First-principles data

Formula; Space group; Theory; Lowest zone-centre optic mode frequency (negative when imaginary) [cm^-1]
Rb₄ZrTiAs₄; I222, #23; PET-OMat-S (machine-learned potential); 46.01
HfSn₅N₈; R3̄m, #166; PET-OMat-S (machine-learned potential); 81.91